Compound, Symmetry, Method, Compression modulus [GPa]
SnAu, Pm-3m, PBEsol, 92